r2SCAN run on TaMoC (100) (space group P4/nmm, no. 129), TaMoC termination above TaMoC finished: outer atoms move out from slab middle (Ta) = -0.19 Å, outer atoms move out from slab middle (Mo) = -0.01 Å, outer atoms move out from slab middle (C) = -0.05 Å